Simulation summary

When rhombohedral CrAlGa3 (R-3m) is calculated with r²SCAN, the density is 5.418 g/cm³, the mean distance to the nearest neighbour is 2.428 Å, the lattice constant a is 7.909 Å, the lattice constant c is 4.891 Å, the mean distance from Ga to its 2 nearest neighbours is 2.424 Å and the mean distance from Al to its 2 nearest neighbours is 2.446 Å.
When BaTa2O6 (P4/mmm) is calculated with r2SCAN+rVV10, the energy of formation is -3.3 eV per atom.